Computed values

interstitial O at the (11-21)[1-100] symmetric tilt grain boundary in hcp Ti, one O per 0.25 nm² of grain boundary, 0 K tensile test along the boundary normal without Poisson contraction, 36-site bicrystal, smallest width 5.1 Å, boundary separation 13 Å, strain referenced to the pristine bicrystal length, tensile positive
functional: r2SCAN
remark: a lower structure of the boundary may exist; the cell's two boundaries interact; the boundary hardly binds this guest, so it's unlikely to reach this coverage
stress along the loading direction at 0% strain: -1.0 GPa
stress along the loading direction at 3% strain: 4.4 GPa
stress along the loading direction at 6% strain: 8.8 GPa
stress along the loading direction at 9% strain: 12.0 GPa

non-crystalline In-Ga oxide of metal composition In:Ga = 2:1, O atom (bonded to 2 In and 1 Ga; 3.96 Å from the defect) at two interstitial H from a split H2 (charge 0; as one H on metal and a hydroxyl; the metals nearest to either H are In at 1.8 Å, Ga at 2.6 Å, In at 2.7 Å, In at 2.7 Å and In at 2.8 Å)
functional: r2SCAN
remark: such values missed their lab check; a learned potential made the glass
¹⁷O C_Q: 6.02 MHz
ηQ: 0.41

bromellite (BeO), H–vacancy complex (Hᵢ–V_O), charge +1, atom: Be with 3 O at 1.58 Å, 1.9 Å from the defect
functional: HSE06 ΔSCF on r²SCAN geometries
remark: such values missed their lab check, which had only other elements; the H fills the vacancy
Be 1s core-level shift relative to the perfect crystal: 1.13 eV

bare Ir(111), ordered monolayer of the thiol C12H23F3S (R-SH → RS* + ½ H2, R = 12,12,12-trifluorododecyl), 4.49 molecules per nm², 2 per cell
functional: BEEF-vdW on rev-vdW-DF2 geometries
remark: not checked against measurements; a thicker slab probably binds a little more strongly
per-molecule reaction energy ΔEr (from the uncoated surface and gaseous reactant, ΔEr < 0 favorable): -2.09 eV

CoCl₂(101̄4) with a single CoCl₂ unit added, reaction Co(OCH3)* + Cl* + CH3OH(g) → Co(OCH3)2* + HCl(g) at the added Co atom (originally bonded to 4 Cl), 1.49 nm² surface cell
functional: HSE06-D3(BJ)//r²SCAN+rVV10
remark: not checked against measurements
ΔE_uptake of the ligand: 0.47 eV

HfSiO₄ (I4₁/amd, #141), Ti–Al complex (Ti_Hf–Al_Si), defect charge -1, Cs point symmetry
functional: RPBE at r²SCAN's lattice
mean separation of the defect's aluminum atom from 4 neighbouring oxygen atoms: 1.734 Å

2×2 adatom structure of clean Si(111), reaction AsCl3(g) → AsCl2* + Cl* (dissociative adsorption; AsCl2 goes to the Si rest atom and Cl to the Si adatom) at an adatom and the nearest rest atom (bare Si and bare Si), 1.54 nm² surface cell
functional: rev-vdW-DF2//r²SCAN+rVV10
remark: not checked against measurements
binding energy before reaction (negative if bound): -0.68 eV
reaction energy from separated reactants to product: -2.67 eV

interstitial Si near the interface of HfO2/SiO2 on Si(001), 1.7 Å into the amorphous SiO2 from interface 2, the first interface of SiO2 with HfO2, bonded to 2 O at charge +2, bonded to 3 O + 1 Si at charge 0, Fermi level at the VBM of Si, against Si
functional: r2SCAN
remark: one site in one model; includes a wider rearrangement of the stack; not converged with the cell's size; not checked against measurements
ΔHf (q = +2): 0.54 eV
ΔHf (q = +1): 1.46 eV

in-plane Ge diffusion at the Cu(111)/TiN(111) coincidence interface (N-terminated TiN), lattices matched 4:3 by surface cells, in-plane rotation 30°, TiN lattice strained to fit by -2.4% and -2.4%
functional: RPBE
remark: the same calculation in r2SCAN missed its lab check; an idealized interface
diffusion activation energy along [1̄01], including any defect formation: 0.82 eV
diffusion activation energy along [12̄1], including any defect formation: 0.82 eV
activation energy in the easiest direction minus the bulk value: -0.69 eV
activation energy of the triple product sδD_gb minus that of bulk diffusion (easiest direction): -0.69 eV

ordered Hf₀.₅Zr₀.₅O₂ (Pc, #7), La–F complex (La_Hf–F_O), polar orthorhombic phase, Hf and Zr in alternate (001) planes, charge -1, spin 1/2, on the O site with 1 Hf and 2 Zr at a mean 2.11 Å, about C1 symmetry, nucleus: F with 2 Zr at 2.16 to 2.19 Å and 1 La at 2.44 Å, part of the defect, 2.16 Å from the atom with the most spin
functional: HSE06
integrated spin magnetization in the atom's Voronoi volume: 0.014 electrons
site-projected net spin of p character (PAW sphere): 0.001 electrons

α-Al₂O₃, Hf–C complex (Hf_Al–C_O), global-minimum configuration found for each charge state
functional: DD-r²SCAN
remark: the supercell may bias an open shell's anisotropy; not checked against measurements
lowest principal value of the force dipole tensor at defect charge q = 0 (positive when it dilates the crystal): 20.8 eV
intermediate eigenvalue of the elastic dipole tensor in charge state 0 (positive for lattice expansion): 27.4 eV
largest eigenvalue of the defect force-dipole tensor at charge 0 (positive when the defect expands the lattice): 31.7 eV

surface reaction H₂O_ads → OH_ads + H_ads on Mo(321) with 10.8 × 10¹⁴ cm⁻² of preadsorbed F, surface cell area 1.11 nm²
functional: harmonic transition-state theory on optB88-vdW//rev-vdW-DF2
remark: the same calculation in rev-vdW-DF2 missed its lab check on clean surfaces' barriers; the barrier may be too high, as the path starts above the reactants' lowest state; the layer rearranges into a higher form than its reference, and a lower one may exist
log10 of the rate constant of the forward reaction in s⁻¹ at 200 °C: 4.7
log10 of the rate constant of the forward reaction in s⁻¹ at 300 °C: 6.0
log10 of the rate constant of the forward reaction in s⁻¹ at 400 °C: 6.9
log₁₀(k_−1/s⁻¹), reverse step, per site with θ = 1 for each reacting adsorbate, T = 300 °C: 0.0
log10 of the reactive sticking probability at 300 °C, assuming no blocking by the layer: -5.4

a shorted capacitor of wurtzite Al0.67Sc0.33N (0001) between W(110) electrodes, 8 cation planes thick, ordered alloy with zigzag chains of the rarer cation, bcc W strained to fit the film, abrupt single-domain model, with 2/3 N added for each outermost cation at its top interface, polarized away from the top interface
functional: LDA on r²SCAN+rVV10 geometries
remark: not checked against measurements; an electrode reconstructed
Φn(top interface) − Φn(stoichiometric top interface): 0.82 eV

reaction SiH3Cl* → SiH3* + Cl* on Si-terminated IrSi(011) (axes b < a < c) precovered with 4.4 PF3 per nm², surface cell area 1.57 nm²
functional: rev-vdW-DF2
remark: this method missed its lab check on clean surfaces' barriers; an adsorbed state may be short-lived; only an estimate, as no saddle converged
activation barrier for the back reaction starting from separately adsorbed products: 1.09 eV

luzonite Ga3AlAs4 (P-43m), Sb on Ga's site, an ordered alloy
functional: DD-RSH-CAM
nearest-neighbor Sb-As distance (charge state -1): 2.64 Å
Sb off-site displacement, q = -1: 0.91 Å

pristine Rh(111), ordered monolayer of the alcohol C8H18O (R-OH → RO* + ½ H2, R = octyl), areal density 4.02 nm⁻², 1-molecule supercell
functional: rev-vdW-DF2
remark: this kind of calculation missed its lab check
monolayer height, measured from the uncoated surface's highest atom to the molecules' highest atom with H omitted: 9.2 Å

hydroxylated m-ZrO₂(1̄11) slab with 4.5 bridge-bonded OH per nm² of surface, O atom (bonded to C) of intact adsorbed CO, adsorption density 0.75 nm⁻²
functional: r²SCAN on r²SCAN+rVV10 geometries
ground-state partial charge on O from Bader analysis: -1.13 e

H at the coincidence interface of Ir(111) with N-terminated WC-type TaN(0001), one solute atom per 1.02 nm², matched at 16:13 surface cells, rotated by 13.9°, TaN strained by 2.7% and 2.7%
functional: PBEsol
remark: the same calculation in r2SCAN missed its lab check; an idealized interface, with no sites tried inside the TaN; the fracture surfaces are metastable
change in ideal work of separation per segregant atom, Rice-Wang thermodynamic model, segregant on the TaN fracture surface (negative if embrittling): -0.84 eV

S site substituted by CH in free-standing 2D 1T-ZrS₂
functional: r²SCAN+rVV10 + SOC
remark: one charge is never the lowest in HSE06 (negative U); such values missed their lab check
trap level Et − Ev (+/0): 0.82 eV
trap depth Ec − Et (+/0): 0.68 eV
CTL (+1/0) w.r.t. vacuum: -5.94 eV
trap level Et − Ev (0/-): 0.24 eV
trap depth Ec − Et (0/-): 1.25 eV
CTL (0/-1) w.r.t. vacuum: -6.52 eV

β-Ga₂O₃ (C2/m, #12), Ca–Be complex (Ca_Ga–Be_Ga), defect charge 0, Ga_6c and Ga_4c sites, C1 point symmetry
functional: RPBE at r²SCAN's lattice
mean separation of the defect's beryllium atom from 2 neighbouring oxygen atoms: 1.569 Å
O-O bond distance at the defect site: 1.521 Å

N2H4 adsorbed on Ge(100)-(2×1), with one Cl on each dimer atom, coverage 0.78 per nm², intact
functional: r²SCAN+rVV10
surface preparation energy (distortion to the adsorption geometry): 1.33 eV
E(adsorbate in adsorbed geometry) − E(relaxed free adsorbate): 0.18 eV
interaction energy of the strained adsorbate and surface in the distortion/interaction analysis: -2.19 eV
adsorption energy contribution from nonlocal vdW correlation: -0.28 eV
change in zero-point energy upon adsorption: 0.10 eV
highest harmonic wavenumber of the adsorbate: 3501 cm-1

Ar segregant at the coincidence interface between Cu(111) and β-Si₃N₄(0001), most open Cu site, solute density 1/0.50 nm⁻², coincidence cell 9:1, twist 0°, ε(Si₃N₄) = -0.3%, -0.3%
functional: r2SCAN
remark: not checked against measurements; an idealized interface, with no sites tried inside the Si3N4
ΔE_seg (bulk Cu substitutional reference, negative = exothermic segregation): -2.28 eV

polar orthorhombic (Pca2_1) Hf₀.₅Zr₀.₅O₂, Gd on 6.25% of cation sites, Ge on 3.12% of cation sites, compensating O vacancies on 1.56% of O sites, stress-free, one Zr₁₅Hf₁₄Gd₂GeO₆₃ SQS, monodomain, 1 = long axis, 3 = polarization direction with fluorite as the nonpolar reference
functional: r²SCAN+rVV10
remark: not checked against measurements
stress-form piezoelectric constant (e31): -1.21 C/m²
stress-form piezoelectric constant (e32): -1.39 C/m²
stress-form piezoelectric constant (e15): 0.00 C/m²
stress-form piezoelectric constant (e24): 0.74 C/m²

amorphous In-Ga-Zn oxide (In:Ga:Zn = 1:4:1), O atom (bonded to 3 Ga and 1 Zn; to 2 Ga and 1 Zn without the defect; 3.40 Å from the defect) at an O vacancy holding two H (charge +2; as one H on metal and a hydroxyl; the missing O was bonded to 1 In, 1 Ga and 1 Zn; nearest metals Ga at 2.0 Å, In at 2.2 Å, Zn at 2.2 Å, Ga at 3.2 Å and Ga at 3.8 Å)
functional: r2SCAN
remark: such values missed their lab check; a learned potential made the glass
¹⁷O C_Q: -3.51 MHz
ηQ: 0.73

GaN, In–Ca complex (In_Ga–Ca_Ga), charge +1, spin 1, about Cs symmetry, nucleus: Ca with 5 N at 2.19 to 2.90 Å, part of the defect, 2.26 Å from the atom with the most spin
functional: r²SCAN on HSE06 geometries
⁴³Ca nuclear quadrupole coupling constant: 2.76 MHz
integrated spin magnetization in the atom's Voronoi volume: 0.069 electrons

amorphous multicomponent oxide with In, Ga and Zn cations in a mole ratio of 2:1:3, O atom (neighbours Ga at 1.86 Å (which has 4 O), Zn at 2.02 Å (4 O), Zn at 2.04 Å (4 O), In at 2.20 Å (5 O)), quenched structure 2, no defects, broadening of 1 eV, energy axis shifted so the ZnO peak matches experiment
functional: r²SCAN with a full core hole
remark: not checked against measurements; a learned potential made the glass
O K-edge σ_abs at peak 1 of 3: 1.13 Mb
σ_peak (O K-edge, 2nd of 3 peaks): 1.24 Mb
absolute height of the 3rd of 3 oxygen K-edge absorption peaks: 0.33 Mb

amorphous multicomponent oxide with In, Ga and Zn cations in a mole ratio of 2:1:2, O atom (bonded to 1 Ga and 3 Zn; 2.49 Å from the defect) at interstitial H (charge -1; as H on metal; nearest metals In at 1.8 Å, In at 2.2 Å, Ga at 2.7 Å, Zn at 2.8 Å and Ga at 2.9 Å)
functional: r2SCAN
remark: such values missed their lab check; a learned potential made the glass; usually not the lowest form at this charge; the sign means little, as η is near 1
¹⁷O C_Q: 3.35 MHz
ηQ: 0.90

electron attachment to an isolated Fe(OAc)₃ molecule with dissociation into neutral Fe(OAc)₂ and the OAc⁻ anion
functional: r²SCAN-D4//ωB97X-D3(BJ)
remark: not checked against measurements
thermodynamic threshold energy at 0 K: 0.30 eV

non-crystalline Ga-Zn oxide of metal composition Ga:Zn = 2:1, Zn atom (bonded to 4 O; 3.89 Å from the defect) at an O vacancy (charge 0; the missing O was bonded to 2 Ga and 2 Zn; nearest metals Zn at 1.6 Å, Zn at 1.6 Å, Ga at 1.9 Å, Ga at 2.5 Å and Ga at 3.5 Å)
functional: HSE06 on r²SCAN geometries
remark: such values missed their lab check; a learned potential made the glass
electric quadrupole interaction constant C_Q(⁶⁷Zn): 19.3 MHz

single layer of WSe₂, one impact of a neutral 5 eV H atom, incident along the normal, aimed at a point 0.1 Å from the highest W atom, on a line that passes 1.84 Å from Se at the top and 1.87 Å from Se at the top, slab at 0 K
functional: r²SCAN molecular dynamics
remark: not checked against measurements; one trajectory, not a mean
final number of broken substrate bonds: 0.00

alpha-quartz SiO₂, Mg–Hf complex (Mg_Si–Hf_Si), global-minimum configuration found for each charge state
functional: r2SCAN
remark: depends on the cell's size; not checked against measurements
relaxation volume (charge state -1, electron reservoir at the VBM): 27.2 Å3
relaxation volume in charge state -1 with the Fermi level at the conduction band minimum: 12.3 Å3

elementary step *Al(CH₃CH(CH₂)CH₃) + *H → *Al + *CH₃CH(CH₃)CH₃ on the Al/Ru termination of RuAl(110)
functional: harmonic transition-state theory on optB88-vdW//rev-vdW-DF2
remark: the same calculation in rev-vdW-DF2 missed its lab check on barriers
log10 of the forward rate constant in s⁻¹ at 200 °C, per site at unit coverages: -5.0
log10 of the forward rate constant in s⁻¹ at 300 °C, per site at unit coverages: -1.9
log10 of the forward rate constant in s⁻¹ at 400 °C, per site at unit coverages: 0.4
log₁₀(k_−1/s⁻¹), reverse step, per site with θ = 1 for each reacting adsorbate, T = 300 °C: 0.3